Formula  System  Theory  Remark  BE(N 1s) relative to E_vac of the surface prior to adsorption (single-line experimental calibration) [eV]  N 1s core-level shift with respect to the substrate line [eV]
bare β-Si3N4(10-10)  surface N atom (bonded to 3 Si; 2.0 Å below the adsorbate-free surface's top heavy atom; N-Si 1.73 to 1.78 Å; one of 2 alike) beside reacted WF6 (split into F4W (on N) and 2 × F (on Si)), coverage 0.76 per nm²  PBEsol ΔSCF on r²SCAN+rVV10 geometries  its lab check passed, but had no case like this; other products may be lower  403.61  -0.05